The reaction Al-N + H2S → Al-SH + H-N of one molecule with one Al-N bond in glassy AlN (at one 1.84 Å bond picked for a low transition state, with the attacked Al bonded to 4 N, and the leaving N to 4 Al at angles of 87°, 119° and 125° to the bond, at the transition state) was studied in r2SCAN+rVV10 (remark: a learned potential made the glass; other bonds change too; the attacked bond doesn't fully break), where its Bader charge of the attacked Al equals 2.41 e, its Bader charge of the leaving N equals -2.26 e, its Bader charge of the molecule's S equals -0.46 e and its Bader charge of the transferred H equals 0.09 e.
Within HSE06 on r2SCAN geometries, an H atom (neighbours In at 1.84 Å (which has 5 O), In at 1.99 Å (5 O); nearest O at 2.46 and 2.52 Å) at an O vacancy holding one H (charge -1; as H on metal; the missing O was bonded to 1 In and 2 Ga; nearest metals Ga at 1.6 Å, Ga at 1.6 Å, In at 2.3 Å, In at 3.4 Å and Ga at 3.6 Å) in indium gallium oxide (amorphous, 1 In per 1 Ga) (remark: such values missed their lab check, which had only other elements; a learned potential made the glass; metals trap two of the electrons, and in HSE06 such forms are almost never as stable as charge +1) is found to have a quadrupole coupling C_Q of ²H of 0.043 MHz and a field-gradient asymmetry η of 0.52.
Within r2SCAN with HSE06 band edges + a polaron self-interaction correction, a B interstitial (Bᵢ) in cubic CeO₂ (remark: a lower state may be missing) is found to have a zero phonon line (hole capture at charge +2) of 2.91 eV, a relaxation energy (hole capture at charge +2) of 0.63 eV, a mean phonon energy (hole capture at charge +2) of 66 meV, a lower bound on the Huang Rhys factor (hole capture at charge +2) of 9.5, a classical barrier to nonradiative capture (hole capture at charge +2) of 2.07 eV and an emission width at 300 K (hole capture at charge +2) of 0.52 eV.
Mo(CH₂CHCHCH₂)₃ on CH₂CHCHCH₂/Mo(110) at a precoverage of 1.7 CH₂CHCHCH₂/nm² (1.75 nm² cell) was studied in rev-vdW-DF2, where its shortest bond from adsorbate Mo to surface Mo equals 2.44 Å, its shortest bond from adsorbate C to surface Mo equals 2.16 Å, its shortest bond from adsorbate H to surface Mo equals 1.99 Å, its longest C-C bond length within the adsorbate equals 1.50 Å, its longest Mo-C bond length within the adsorbate equals 2.32 Å and its longest C-H bond length within the adsorbate equals 1.17 Å.
A Zn atom (neighbours O at 1.84, 1.85 and 1.96 Å; nearest metal Zn at 2.77 Å; 3.69 Å from the defect) at an O vacancy (charge +2; the missing O was bonded to 1 Ga and 3 Zn; nearest metals Ga at 1.8 Å, Zn at 2.0 Å, Zn at 2.3 Å, Zn at 2.5 Å and Ga at 2.9 Å) in amorphous In-Ga-Zn-O (In:Ga:Zn = 1:1:4) was studied in LAK on r2SCAN geometries (remark: such values missed their lab check; a learned potential made the glass), where its quadrupole coupling C_Q of ⁶⁷Zn equals 55.9 MHz and its field-gradient asymmetry η equals 0.49.
An O atom (bonded to 2 Ga and 1 Zn; 2.77 Å from the defect) at an O vacancy holding one H (charge -1; as H on metal; the missing O was bonded to 4 Zn; nearest metals Zn at 1.6 Å, Zn at 1.8 Å, Zn at 1.8 Å, Zn at 2.3 Å and Zn at 3.1 Å) in amorphous In-Ga-Zn oxide (In:Ga:Zn = 1:3:6) was studied in r2SCAN (remark: not checked against measurements; a learned potential made the glass; metals trap two of the electrons, and in HSE06 such forms are almost never as stable as charge +1; without the cell's charged background, about 0.2 eV higher per unit of positive charge; with the core hole its sign may differ), where its initial-state O 1s binding-energy shift (relative to its element's mean in the defect-free film) equals 0.35 eV and its initial-state O 1s binding-energy shift (relative to the same atom without the defect) equals -0.10 eV.
Zn substituting for Al paired with Si substituting for Al (Zn_Al–Si_Al) in alpha-Al₂O₃ (space group R3̄c) (in its lowest form at each charge) was studied in HSE06 (remark: not checked against measurements), where its lowest principal value of the elastic dipole (positive if it expands the crystal) (charge 0) equals 2.9 eV, its middle principal value of the elastic dipole (positive if it expands the crystal) (charge 0) equals 3.3 eV and its highest principal value of the elastic dipole (positive if it expands the crystal) (charge 0) equals 3.3 eV.
A Zn atom (bonded to 4 O at 1.95 to 2.04 Å) in amorphous In-Ga-Zn oxide (In:Ga:Zn = 2:1:3) (defect-free, quenched sample 6) was studied in r2SCAN with semicore states (remark: such values missed their lab check; a learned potential made the glass), where its quadrupole coupling C_Q of ⁶⁷Zn equals 20.6 MHz.